crystal; system; functional; remark; favoured charge state q at EF = E_VBM of β-Ga2O3 [e]; preferred charge state for Fermi level at CBM (β-Ga2O3) [e]
Sn on Ga's site with added H near the interface of amorphous SiO2 on β-Ga2O3(-201); distance into β-Ga2O3 from interface 1: 2.6 Å; HSE06; "one site in one model; shallow levels aren't counted; includes a wider rearrangement of the stack"; 2; 0.00
an O vacancy near the interface of amorphous Al2O3 on β-Ga2O3(-201); 3.1 Å into the amorphous Al2O3 from interface 1, at a site bonded to 3 Al; TASK; "one site in one model; shallow levels aren't counted; a lower structure may be missing"; 2; 0.00